[r2SCAN+rVV10] TaCo2Al (Fm-3m), Ni substituting for Co, 1 in 16 (remark: doubtful: it includes the strain energy of another functional's geometry): substitution energy = 0.13 eV
[BEEF-vdW] TiCoAl (Cmcm), neutral Ti-on-Al antisite, 36-atom cell: electronic DOS in a window of about ±0.4 eV centered on the Fermi energy = 0.869 states/eV per atom